First-principles data

Mg8InBi6 (space group No. 148) / r2SCAN+rVV10 / states at the Fermi level per eV per atom of its element (In 5s): 0.93 / states at the Fermi level per eV per atom of its element (In 5p): 0.028 / states at the Fermi level per eV per atom of its element (Bi 6s): 0.007 / states at the Fermi level per eV per atom of its element (Bi 6p): 0.40
Au2PdIn (space group F-43m) / r2SCAN meta-GGA / states at the Fermi level per eV per atom of its element (Au 5d): 0.089 / states at the Fermi level per eV per atom of its element (Pd 4d): 0.25 / states at the Fermi level per eV per atom of its element (In 5s): 0.098 / states at the Fermi level per eV per atom of its element (In 5p): 0.41
YScHf (space group No. 63) / r2SCAN meta-GGA / states at the Fermi level per eV per atom of its element (Y 4d): 1.46 / states at the Fermi level per eV per atom of its element (Sc 3d): 0.98 / states at the Fermi level per eV per atom of its element (Hf 5d): 0.83
MgIr2Zn6 (space group No. 166) / r2SCAN meta-GGA / states at the Fermi level per eV per atom of its element (Ir 5d): 0.50 / states at the Fermi level per eV per atom of its element (Zn 3d): 0.006
CaRu4P3 (space group P4/mmm) / r2SCAN meta-GGA / states at the Fermi level per eV per atom of its element (Ca 3d): 0.22 / states at the Fermi level per eV per atom of its element (Ru 4d): 1.02 / states at the Fermi level per eV per atom of its element (P 3p): 0.14
Sc6SiTe3S2 (space group No. 12) / r2SCAN meta-GGA / states at the Fermi level per eV per atom of its element (Sc 3d): 0.80 / states at the Fermi level per eV per atom of its element (Si 3p): 0.078 / states at the Fermi level per eV per atom of its element (Te 5s): 0.005 / states at the Fermi level per eV per atom of its element (Te 5p): 0.081 / states at the Fermi level per eV per atom of its element (S 3p): 0.037
ordered ScIn0.5Al0.5 (space group No. 123) / r2SCAN meta-GGA / states at the Fermi level per eV per atom of its element (Sc 3d): 0.81 / states at the Fermi level per eV per atom of its element (In 5s): 0.012 / states at the Fermi level per eV per atom of its element (In 5p): 0.20 / states at the Fermi level per eV per atom of its element (Al 3p): 0.17
Y5Ni2Bi (space group No. 140) / r2SCAN meta-GGA / states at the Fermi level per eV per atom of its element (Y 4d): 0.96 / states at the Fermi level per eV per atom of its element (Ni 3d): 0.33 / states at the Fermi level per eV per atom of its element (Bi 6s): 0.026 / states at the Fermi level per eV per atom of its element (Bi 6p): 0.14